formula & space group & method & result \\
\hline
orthorhombic Ga$_5$ZnCa$_6$ & Cmmm & DFT-r2SCAN & calcium 3d density of states at the Fermi energy per eV per calcium atom 0.33; zinc 3d density of states at the Fermi energy per eV per zinc atom 0.007; gallium 4s density of states at the Fermi energy per eV per gallium atom 0.036; gallium 4p density of states at the Fermi energy per eV per gallium atom 0.54 \\
triclinic Pu$_2$HgF$_7$ & P-1 & r2SCAN+U & mercury 5d density of states at the Fermi energy per eV per mercury atom 0.001; plutonium 6d density of states at the Fermi energy per eV per plutonium atom 0.014; plutonium 5f density of states at the Fermi energy per eV per plutonium atom 3.51; fluorine 2p density of states at the Fermi energy per eV per fluorine atom 0.039 \\
SrPt2Ga & R-3m & DFT-r2SCAN & strontium 4d density of states at the Fermi energy per eV per strontium atom 0.28; platinum 5d density of states at the Fermi energy per eV per platinum atom 0.22; gallium 4s density of states at the Fermi energy per eV per gallium atom 0.050; gallium 4p density of states at the Fermi energy per eV per gallium atom 0.48 \\
rhombohedral Al$_7$Cu$_2$LaCa$_2$ & R-3m & DFT-r2SCAN & calcium 3d density of states at the Fermi energy per eV per calcium atom 0.42; lanthanum 5d density of states at the Fermi energy per eV per lanthanum atom 0.68; lanthanum 4f density of states at the Fermi energy per eV per lanthanum atom 0.078; copper 3d density of states at the Fermi energy per eV per copper atom 0.072; aluminum 3p density of states at the Fermi energy per eV per aluminum atom 0.29 \\
Sn5As4Se & C2/m & DFT-r2SCAN & tin 5s density of states at the Fermi energy per eV per tin atom 0.19; tin 5p density of states at the Fermi energy per eV per tin atom 0.23; arsenic 4s density of states at the Fermi energy per eV per arsenic atom 0.029; arsenic 4p density of states at the Fermi energy per eV per arsenic atom 0.42; selenium 4p density of states at the Fermi energy per eV per selenium atom 0.34 \\
monoclinic Ni$_4$Ti$_2$ZrAs$_4$ & Pm & DFT-r2SCAN & zirconium 4d density of states at the Fermi energy per eV per zirconium atom 0.26; titanium 3d density of states at the Fermi energy per eV per titanium atom 0.47; nickel 3d density of states at the Fermi energy per eV per nickel atom 0.19; arsenic 4s density of states at the Fermi energy per eV per arsenic atom 0.006; arsenic 4p density of states at the Fermi energy per eV per arsenic atom 0.069 \\
trigonal Sn$_6$CuTi$_{10}$ & P-31m & DFT-r2SCAN & titanium 3d density of states at the Fermi energy per eV per titanium atom 1.03; copper 3d density of states at the Fermi energy per eV per copper atom 0.11; tin 5s density of states at the Fermi energy per eV per tin atom 0.006; tin 5p density of states at the Fermi energy per eV per tin atom 0.079 \\
orthorhombic CoTi$_2$ & Cmcm & DFT-r2SCAN & titanium 3d density of states at the Fermi energy per eV per titanium atom 0.84; cobalt 3d density of states at the Fermi energy per eV per cobalt atom 0.50 \\
Li4Y5Tl4 & I4/m & DFT-r2SCAN & yttrium 4d density of states at the Fermi energy per eV per yttrium atom 0.57; thallium 6s density of states at the Fermi energy per eV per thallium atom 0.013; thallium 6p density of states at the Fermi energy per eV per thallium atom 0.27 \\
orthorhombic Zn$_4$CuRu & Cmmm & DFT-r2SCAN & ruthenium 4d density of states at the Fermi energy per eV per ruthenium atom 0.70; copper 3d density of states at the Fermi energy per eV per copper atom 0.061; zinc 3d density of states at the Fermi energy per eV per zinc atom 0.011 \\
CoPtGa2 & P4/mmm & DFT-r2SCAN & cobalt 3d density of states at the Fermi energy per eV per cobalt atom 0.40; platinum 5d density of states at the Fermi energy per eV per platinum atom 0.32; gallium 4s density of states at the Fermi energy per eV per gallium atom 0.081; gallium 4p density of states at the Fermi energy per eV per gallium atom 0.16 \\
tetragonal Fe$_5$Nb$_2$TaB$_2$ & P4/mbm & DFT-r2SCAN & tantalum 5d density of states at the Fermi energy per eV per tantalum atom 0.14; niobium 4d density of states at the Fermi energy per eV per niobium atom 0.28; iron 3d density of states at the Fermi energy per eV per iron atom 0.41; boron 2p density of states at the Fermi energy per eV per boron atom 0.089 \\
orthorhombic Sn$_2$NpS$_4$ & Cmmm & r2SCAN+rVV10 & neptunium 6d density of states at the Fermi energy per eV per neptunium atom 0.018; neptunium 5f density of states at the Fermi energy per eV per neptunium atom 0.44; tin 5s density of states at the Fermi energy per eV per tin atom 0.006; tin 5p density of states at the Fermi energy per eV per tin atom 0.015; sulfur 3p density of states at the Fermi energy per eV per sulfur atom 0.010 \\
hexagonal CoLa$_3$Te & P6$_3$/m & r2SCAN+rVV10 & lanthanum 5d density of states at the Fermi energy per eV per lanthanum atom 0.70; lanthanum 4f density of states at the Fermi energy per eV per lanthanum atom 0.072; cobalt 3d density of states at the Fermi energy per eV per cobalt atom 0.40; tellurium 5s density of states at the Fermi energy per eV per tellurium atom 0.018; tellurium 5p density of states at the Fermi energy per eV per tellurium atom 0.058 \\
tetragonal PdNiTaTi & P4mm & DFT-r2SCAN & titanium 3d density of states at the Fermi energy per eV per titanium atom 0.67; tantalum 5d density of states at the Fermi energy per eV per tantalum atom 0.40; nickel 3d density of states at the Fermi energy per eV per nickel atom 0.29; palladium 4d density of states at the Fermi energy per eV per palladium atom 0.13 \\
monoclinic Zn$_3$RhSr$_3$ & C2/m & DFT-r2SCAN & strontium 4d density of states at the Fermi energy per eV per strontium atom 0.72; rhodium 4d density of states at the Fermi energy per eV per rhodium atom 0.43; zinc 3d density of states at the Fermi energy per eV per zinc atom 0.007 \\
PuAl3 & R-3m & DFT-r2SCAN & plutonium 6d density of states at the Fermi energy per eV per plutonium atom 0.33; plutonium 5f density of states at the Fermi energy per eV per plutonium atom 2.16; aluminum 3p density of states at the Fermi energy per eV per aluminum atom 0.15 \\
monoclinic SnInIrCa & C2/m & DFT-r2SCAN & calcium 3d density of states at the Fermi energy per eV per calcium atom 0.26; iridium 5d density of states at the Fermi energy per eV per iridium atom 0.44; indium 5s density of states at the Fermi energy per eV per indium atom 0.036; indium 5p density of states at the Fermi energy per eV per indium atom 0.36; tin 5s density of states at the Fermi energy per eV per tin atom 0.036; tin 5p density of states at the Fermi energy per eV per tin atom 0.36 \\
rhombohedral Al$_{12}$Pt$_6$Ca & R-3m & DFT-r2SCAN & calcium 3d density of states at the Fermi energy per eV per calcium atom 0.099; platinum 5d density of states at the Fermi energy per eV per platinum atom 0.079; aluminum 3p density of states at the Fermi energy per eV per aluminum atom 0.13 \\
orthorhombic WNb$_2$Ta$_5$ & Pbam & DFT-r2SCAN & tantalum 5d density of states at the Fermi energy per eV per tantalum atom 0.84; niobium 4d density of states at the Fermi energy per eV per niobium atom 0.96; tungsten 5d density of states at the Fermi energy per eV per tungsten atom 0.60 \\
monoclinic Ag$_2$Ca$_2$Si & C2/c & DFT-r2SCAN & calcium 3d density of states at the Fermi energy per eV per calcium atom 0.27; silver 4d density of states at the Fermi energy per eV per silver atom 0.023; silicon 3p density of states at the Fermi energy per eV per silicon atom 0.19 \\
cubic AuAg$_7$ & Fm-3m & DFT-r2SCAN & silver 4d density of states at the Fermi energy per eV per silver atom 0.035; gold 5d density of states at the Fermi energy per eV per gold atom 0.079 \\
Cu6ZnGa3 & P21/m & DFT-r2SCAN & copper 3d density of states at the Fermi energy per eV per copper atom 0.094; zinc 3d density of states at the Fermi energy per eV per zinc atom 0.008; gallium 4s density of states at the Fermi energy per eV per gallium atom 0.078; gallium 4p density of states at the Fermi energy per eV per gallium atom 0.34 \\
hexagonal ZnHf$_4$GeC$_2$ & P-6m2 & DFT-r2SCAN & hafnium 5d density of states at the Fermi energy per eV per hafnium atom 0.58; zinc 3d density of states at the Fermi energy per eV per zinc atom 0.017; germanium 4s density of states at the Fermi energy per eV per germanium atom 0.008; germanium 4p density of states at the Fermi energy per eV per germanium atom 0.12; carbon 2p density of states at the Fermi energy per eV per carbon atom 0.069 \\